First-principles data

| Crystal | Space group | Case | Method | Remark | Result |
|---|---|---|---|---|---|
| In3Ga4AlAs8 | Pm | - | PET-OMat-S (machine-learned potential) | - | lowest optical phonon frequency at Γ (imaginary shown as negative) 36.99 cm⁻¹ |
| N3Ti2Zr | P-3m1, No. 164 | (0001)-plane biaxial strain: +1.5% | PBEsol | - | length of lattice vector a 3.109 angstrom; lattice parameter c 7.403 angstrom; crystallographic density D_x 6.136 g/cm³; mean NN distance 2.162 angstrom; shortest Zr–neighbor distance in the first coordination shell 2.245 angstrom; d_max from Zr to its first coordination shell 2.245 angstrom |
| Pb2HgH6 | I4/mmm | - | PBEsol | doubtful | lattice parameter c 12.21 angstrom |
| CaHgMg2Te4 | R3m, No. 160 | - | SevenNet-l3i5 (machine-learned potential) | - | ΔE_f -0.8 eV/atom |